Simulation summary

r2SCAN gives In4O4TeSe (space group Cmmm, No. 65) an electronic density of states near the Fermi level (within about 0.2 eV) of 0.199 states/eV per atom. RPBE gives Cd5ZnSSe5 (space group Pm) a volume of 29 Å³ per atom. MACE-MPA-0 (machine-learned potential) predicts that Pb5C4Ge (space group R3m) (at 1 GPa) has a volume of 21 Å³ per atom. Stillinger-Weber (force field) gives an atomically thin sheet of ordered MoS1.5Se0.5 (biaxial in-plane strain ε = +2%) a strain energy of 8.912 meV/atom and an average in-plane stress σ_2D (+ tensile, − compressive) of 2.336 N/m.